compound; symmetry; case; method; remark; result
tetragonal BaMgZn; No. 129; -; r2SCAN+rVV10; doubtful: the average over energy may be far from the value at the Fermi level itself, and can even change the other way; density of states within about 0.2 eV of the Fermi level 0.768 states/eV per atom
rhombohedral SrPbSn2O6; No. 146; under uniaxial strain of +1.6% in the [0001] direction; PBEsol+D3(BJ); -; "energy relative to the unstrained cell 0.810 meV/atom; uniaxial stress, positive in tension 1.275 GPa"
hexagonal Ti2PtPdGa2; No. 187; -; vdW-DF3-opt1; -; density of states within about 0.2 eV of the Fermi level 0.628 states/eV per atom
GaAl3PAs3; Pmm2; -; MS2; -; volume 22.3 Å³ per atom